| formula | system | theory | remark | result |
|---|---|---|---|---|
| the aqueous cleavage of the Si-Ge bond of Si(GeH3)2(OH)-GeH3 (a cluster model of SiGe) by HF2⁻ with NH4⁺ | 3 further explicit waters, etchant at 1 mol/L, its parts already together, associative path | PBE0-D3(BJ)/SMD//B3LYP-D4 | this method missed its lab check | Gibbs energy of the reactant complex relative to the separated reactants (25 °C) 12.1 kJ/mol; Gibbs energy of the first transition state relative to the separated reactants (Si-F forms, 25 °C) 62.6 kJ/mol; Gibbs energy of the first intermediate relative to the separated reactants (adduct, 25 °C) 44.8 kJ/mol; Gibbs energy of the second intermediate relative to the separated reactants (with the bond broken and a new group on the center, 25 °C) 50.5 kJ/mol; Gibbs energy of the third transition state relative to the separated reactants (2 H transfers, 25 °C) 51.8 kJ/mol; Gibbs energy of the product complex relative to the separated reactants (25 °C) -51.5 kJ/mol |
| scission by aqueous HF$_{2}$⁻ of the Zr–N bond in a ZrF$_{3}$-NH$_{2}$ cluster modeling the oxidized surface of zirconium nitride | 1 M etchant, 3 more waters treated explicitly, bond from the metal to the incoming group forms first | PBE0-D3(BJ)/SMD//B3LYP-D4 | this method missed its lab check; includes the metal's uptake of water; the metal may hold too few waters | Gibbs energy of the reactant complex relative to the separated reactants (25 °C) -126.0 kJ/mol; Gibbs energy of the first transition state relative to the separated reactants (Zr-F forms and H transfer, 25 °C) -97.2 kJ/mol; Gibbs energy of the first intermediate relative to the separated reactants (with the bond whole and a new group other than water on the metal, 25 °C) -156.7 kJ/mol; Gibbs energy of the second transition state relative to the separated reactants (Zr-F forms, 25 °C) -128.3 kJ/mol; Gibbs energy of the second intermediate relative to the separated reactants (with the bond whole and a new group other than water on the metal, 25 °C) -188.8 kJ/mol; Gibbs energy of the third transition state relative to the separated reactants (Zr-N breaks, 25 °C) -142.0 kJ/mol |
| HF$_{2}$⁻-induced splitting of the Si–N bond of the water-solvated silicon nitride cluster SiF$_{3}$-NHSiH$_{3}$ | 1 additional explicit water molecule(s), etchant 1 mol/L, associative pathway | r2SCAN-D4/SMD//B3LYP-D4 | this method missed its lab check; with so few waters the separated reactants lie too high, so the etchant seems too reactive | Gibbs energy of the reactant complex relative to the separated reactants (25 °C) 16.2 kJ/mol; Gibbs energy of the first intermediate relative to the separated reactants (adduct, 25 °C) -27.7 kJ/mol; Gibbs energy of the second transition state relative to the separated reactants (Si-O forms and 2 H transfers, 25 °C) 0.6 kJ/mol; Gibbs energy of the second intermediate relative to the separated reactants (adduct, 25 °C) -55.6 kJ/mol; Gibbs energy of the third transition state relative to the separated reactants (Si-N breaks, 25 °C) -30.8 kJ/mol; Gibbs energy of the product complex relative to the separated reactants (25 °C) -70.2 kJ/mol |
| aqueous Si(OSiH$_{3}$)(OH)$_{2}$-OSiH$_{3}$ + OH⁻ reaction (Si–O cleavage, SiO$_{2}$ cluster model) | 2 additional explicit water molecules, 1 M etchant, associative mechanism | PBE0-D3(BJ)/SMD//B3LYP-D4 | this method missed its lab check | Gibbs energy of the reactant complex relative to the separated reactants (25 °C) -28.8 kJ/mol; Gibbs energy of the first transition state relative to the separated reactants (Si-O forms and H transfer, 25 °C) 32.6 kJ/mol; Gibbs energy of the intermediate relative to the separated reactants (adduct, 25 °C) -2.8 kJ/mol; Gibbs energy of the second transition state relative to the separated reactants (Si-O breaks, 25 °C) 22.8 kJ/mol; Gibbs energy of the product complex relative to the separated reactants (25 °C) -28.8 kJ/mol |
| the aqueous cleavage of the Si-N bond of Si(OH)F2-NHSiH3 (a cluster model of silicon nitride) by two HF | 3 further explicit waters, etchant at 1 mol/L, its parts already together, associative path | ωB97M-V/SMD//B3LYP-D4 | this method missed its lab check | Gibbs energy of the reactant complex relative to the separated reactants (25 °C) 29.1 kJ/mol; Gibbs energy of the first transition state relative to the separated reactants (Si-F forms and H transfer, 25 °C) 39.0 kJ/mol; Gibbs energy of the first intermediate relative to the separated reactants (adduct, 25 °C) 13.9 kJ/mol; Gibbs energy of the second transition state relative to the separated reactants (H transfer, 25 °C) 14.7 kJ/mol; Gibbs energy of the second intermediate relative to the separated reactants (adduct, 25 °C) -12.9 kJ/mol; Gibbs energy of the product complex relative to the separated reactants (25 °C) -67.2 kJ/mol |
| the aqueous cleavage of the Si-Si bond of Si(OH)3-SiH2PH2 (a cluster model of phosphorus-doped silicon) by OH⁻ | 3 further explicit waters, etchant at 1 mol/L, associative path | ωB97M-V/C-PCM//B3LYP-D4 | this method missed its lab check | Gibbs energy of the reactant complex relative to the separated reactants (25 °C) -23.2 kJ/mol; Gibbs energy of the first transition state relative to the separated reactants (Si-O forms and H transfer, 25 °C) 27.5 kJ/mol; Gibbs energy of the first intermediate relative to the separated reactants (adduct, 25 °C) 9.8 kJ/mol; Gibbs energy of the second intermediate relative to the separated reactants (with the bond broken and a new group on the center, 25 °C) -39.9 kJ/mol; Gibbs energy of the third transition state relative to the separated reactants (H transfer, 25 °C) -25.2 kJ/mol; Gibbs energy of the product complex relative to the separated reactants (25 °C) -119.8 kJ/mol |
| Si-C bond scission of SiF$_{3}$-CH$_{2}$OH by water in aqueous solution (cluster model of an as-made or plasma-exposed low-k film) | 3 additional explicit water molecules, pure water, associative mechanism | PBE0-D3(BJ)/SMD//B3LYP-D4 | this method missed its lab check | Gibbs energy of the reactant complex relative to the separated reactants (25 °C) 13.9 kJ/mol; Gibbs energy of the first transition state relative to the separated reactants (Si-O forms and H transfer, 25 °C) 52.7 kJ/mol; Gibbs energy of the intermediate relative to the separated reactants (adduct, 25 °C) 5.7 kJ/mol; Gibbs energy of the second transition state relative to the separated reactants (Si-O forms, Si-C breaks and H transfer, 25 °C) 125.9 kJ/mol; Gibbs energy of the product complex relative to the separated reactants (25 °C) -89.8 kJ/mol |
| the aqueous cleavage of the Si-N bond of Si(OH)3-NHSi(NH2)3 (a cluster model of silicon nitride) by F⁻ | 3 further explicit waters, etchant at 1 mol/L, associative path | LC-ωPBE-D3(BJ)/SMD//B3LYP-D4 | this method missed its lab check | Gibbs energy of the reactant complex relative to the separated reactants (25 °C) 20.0 kJ/mol; Gibbs energy of the first transition state relative to the separated reactants (Si-F forms, 25 °C) 55.1 kJ/mol; Gibbs energy of the first intermediate relative to the separated reactants (adduct, 25 °C) 45.9 kJ/mol; Gibbs energy of the second transition state relative to the separated reactants (2 H transfers, 25 °C) 75.2 kJ/mol; Gibbs energy of the second intermediate relative to the separated reactants (adduct, 25 °C) 52.2 kJ/mol; Gibbs energy of the third transition state relative to the separated reactants (Si-N breaks, 25 °C) 64.1 kJ/mol |